DFT results

Calculations on tetragonal Ca$_{2}$MgMn$_{2}$As$_{2}$O$_{2}$ (space group I$\bar{4}$m2) with r²SCAN yield a calculated band gap of 0.00 eV.

Calculations on tetragonal BeIn$_{2}$Te$_{4}$ (space group I$\bar{4}$) with HSE yield a calculated least direct gap of 1.62 eV.